Computed values

formula & symmetry & functional & remark & result \\
\hline
Mg5Zn2As2Te4 & P-3m1 & r2SCAN+rVV10 & - & decomposition energy (negative if stable) 20 meV/atom \\
LiHf3N4 & R-3m & r²SCAN & - & decomposition energy (negative if stable) 80 meV/atom; total density of states (TDOS) at E$_{F}$ 0.14 per eV per atom \\
Mg4Ag11Be & Amm2 & r²SCAN & - & decomposition energy (negative if stable) 64 meV/atom; atomisation energy per atom 2.70 eV per atom; total density of states (TDOS) at E$_{F}$ 0.27 per eV per atom \\
RbPt$_{2}$In$_{3}$ & P4/nmm & r2SCAN+rVV10 & with spin-orbit coupling & decomposition energy (negative if stable) 47 meV/atom \\
CsNa2SrPt6B2 & P6/mmm & r²SCAN & with spin-orbit coupling & decomposition energy (negative if stable) 58 meV/atom \\
Al$_{8}$C$_{3}$N$_{4}$ & R3m & r²SCAN & - & decomposition energy (negative if stable) 69 meV/atom \\
NbW2B & Cmcm & r²SCAN & - & decomposition energy (negative if stable) 15 meV/atom; total density of states (TDOS) at E$_{F}$ 0.27 per eV per atom \\
KNdTe$_{2}$ & R$\bar{3}$m & HSE & - & decomposition energy (negative if stable) -130 meV/atom \\
SrSn$_{3}$Nb$_{8}$O$_{24}$ & P1 & r²SCAN & - & decomposition energy (negative if stable) 12 meV/atom \\
Ba3O2Te & Immm & r2SCAN+rVV10 & - & decomposition energy (negative if stable) 21 meV/atom \\
ordered BeGe$_{0.5}$Si$_{0.5}$P$_{2}$ & I$\bar{4}$2m & r2SCAN+rVV10 & - & decomposition energy (negative if stable) 4 meV/atom \\
Y$_{2}$BiGaO$_{7}$ & P$\bar{1}$ & r²SCAN & with spin-orbit coupling & decomposition energy (negative if stable) 41 meV/atom \\
TiNb$_{2}$Co$_{2}$NiSi$_{3}$ & Pnma & r²SCAN & - & decomposition energy (negative if stable) 5 meV/atom; total density of states (TDOS) at E$_{F}$ 0.28 per eV per atom \\
Al$_{7}$Sb$_{3}$Te$_{7}$ & R3 & r2SCAN+rVV10 & with spin-orbit coupling & decomposition energy (negative if stable) 51 meV/atom \\
Ca$_{15}$Ge$_{8}$SiO$_{32}$ & P1 & r²SCAN & - & decomposition energy (negative if stable) 34 meV/atom \\
Ni$_{6}$IrZn$_{3}$Ga$_{2}$ & P1 & r²SCAN & - & decomposition energy (negative if stable) 27 meV/atom; total density of states (TDOS) at E$_{F}$ 0.43 per eV per atom \\
Cu5Sn4Bi2 & P-3m1 & r2SCAN+rVV10 & with spin-orbit coupling & decomposition energy (negative if stable) 54 meV/atom \\
KLiO & Cmce & HSE & - & decomposition energy (negative if stable) 7 meV/atom \\
NaSb4I12Br7Cl24 & P1 & rev-vdW-DF2 & with spin-orbit coupling & decomposition energy (negative if stable) 41 meV/atom \\
Ti$_{2}$BN & Cmcm & r²SCAN & - & decomposition energy (negative if stable) 22 meV/atom; total density of states (TDOS) at E$_{F}$ 0.31 per eV per atom \\
Rb$_{2}$Lu$_{2}$Ti$_{3}$O$_{10}$ & P2$_{1}$/c & r²SCAN & - & decomposition energy (negative if stable) 15 meV/atom \\
LiMg4CoF12 & P21212 & r²SCAN & - & decomposition energy (negative if stable) 18 meV/atom \\
ZnWN$_{2}$ & P6$_{3}$/mmc & r²SCAN & with spin-orbit coupling & decomposition energy (negative if stable) 42 meV/atom \\
Bi$_{2}$Se & P$\bar{3}$m1 & r2SCAN+rVV10 & - & decomposition energy (negative if stable) 19 meV/atom; total density of states (TDOS) at E$_{F}$ 0.10 per eV per atom \\
Hf4GaSn2N2 & P-6m2 & r²SCAN & - & decomposition energy (negative if stable) 108 meV/atom; total density of states (TDOS) at E$_{F}$ 0.36 per eV per atom \\
Sr$_{5}$Bi$_{2}$Te$_{2}$ & P2$_{1}$/c & r2SCAN+rVV10 & - & decomposition energy (negative if stable) 24 meV/atom \\
Li$_{3}$ThSnAs$_{3}$ & R$\bar{3}$m & r2SCAN+rVV10 & - & decomposition energy (negative if stable) 0 meV/atom \\
Ir8O & R-3m & r²SCAN & - & decomposition energy (negative if stable) 284 meV/atom; total density of states (TDOS) at E$_{F}$ 0.80 per eV per atom \\
Zr$_{3}$Ta$_{2}$Sn$_{3}$ & P6$_{3}$/mcm & r²SCAN & - & decomposition energy (negative if stable) 41 meV/atom; total density of states (TDOS) at E$_{F}$ 0.64 per eV per atom \\
NaY$_{11}$Zr$_{3}$TcO$_{24}$ & P1 & r²SCAN & - & decomposition energy (negative if stable) 95 meV/atom; atomisation energy per atom 7.01 eV per atom \\
VO & Pmmn & r2SCAN+U & - & decomposition energy (negative if stable) -2 meV/atom \\
AgVMoO5(TeO3) & #14 & r²SCAN & - & decomposition energy (negative if stable) 39 meV/atom \\